Calculated properties

formula; functional; Ti-N separation at the saddle point for the dissociating bond [Å]; abs(ν_imag) at the TS, rigid slab [cm-1]; net Bader charge of the adsorbate at the transition state [e]; zero-point vibrational energy correction to the forward reaction barrier [eV]
reaction Ti(HN(CH3)2)(N(CH3)2)Cp(NH)* → Ti(N(CH3)2)Cp(NH)* + HN(CH3)2* on N/Ti-terminated TiN(100); rev-vdW-DF2; 3.27; 54; -0.39; -0.02